First-principles data

Crystal & Space group & Functional & Tuned percentage of short-range HF exchange [%] & Position variance ⟨r²⟩ − ⟨r⟩² of the tuning Wannier function [Å²] \\
\hline
In1 La1 S4 Sr1 & Pnma & an optimally tuned hybrid (PBE-based) & 27.5 & 2.33 \\
Bi1 K1 O6 Pb1 Te1 & P21 & an optimally tuned hybrid (PBE-based) & 24.7 & 0.97 \\
Ag2AlBSe4 & I-4 & an optimally tuned hybrid (PBE-based) & 32.9 & 2.48 \\
Cd1 O2 Tl2 & R-3m & an optimally tuned hybrid (PBE-based) & 15.1 & 3.57 \\
As17 H17 S23 & P1 & an optimally tuned hybrid (PBE-based) & 26.7 & 1.97 \\
Al3 Sb3 Te2 Zn2 & C2 & an optimally tuned hybrid (PBE-based) & 28.8 & 4.11 \\
Al7 Cu3 O12 & P-31m & an optimally tuned hybrid (PBE-based) & 25.6 & 0.75 \\
K2ZrO2(O2) & Cmcm & an optimally tuned hybrid (PBE-based) & 25.8 & 1.22 \\
thenardite-type cadmium orthosilicate & - & an optimally tuned hybrid (PBE-based) & 29.2 & 0.91 \\
alpha-GeSe & Pnma & an optimally tuned hybrid (PBE-based) & 24.2 & 3.00 \\
ordered MgHf0.5Ti0.5N2 & C2/c & an optimally tuned hybrid (PBE-based) & 16.5 & 1.72 \\
Al1 Cd1 Sb1 Se1 & R3m & an optimally tuned hybrid (PBE-based) & 29.9 & 3.84 \\
Os1 P4 Si2 & P1 & an optimally tuned hybrid (PBE-based) & 9.1 & 2.43 \\
magnesium indium sulfide & Fd-3m & an optimally tuned hybrid (PBE-based) & 26.4 & 2.46 \\
In2TeSe4 & I4/m & an optimally tuned hybrid (PBE-based) & 22.7 & 3.95 \\
Ag5 Ba2 La1 Se6 & C2/m & an optimally tuned hybrid (PBE-based) & 35.2 & 2.69 \\
Be1 Cd2 S4 Zn1 & I-4 & an optimally tuned hybrid (PBE-based) & 30.9 & 2.77 \\
Ag1 In1 S4 Zn2 & I-4 & an optimally tuned hybrid (PBE-based) & 28.5 & 2.09 \\
bismuth(III) oxide & P42/n & an optimally tuned hybrid (PBE-based) & 18.4 & 1.44 \\
CsGaSe2-mC64 & C2/c & an optimally tuned hybrid (PBE-based) & 35.7 & 2.44 \\
Ca2(Se2O5)(SeO3) & P-1 & an optimally tuned hybrid (PBE-based) & 27.2 & 1.72 \\
As1 Ba2 Ga1 O3 Zn1 & P21/c & an optimally tuned hybrid (PBE-based) & 26.2 & 3.21 \\
Ir2 S3 Si3 & R-3 & an optimally tuned hybrid (PBE-based) & 14.4 & 1.81 \\
ordered RbCd0.5Zn0.5HTe & Pna21 & an optimally tuned hybrid (PBE-based) & 40.1 & 5.91 \\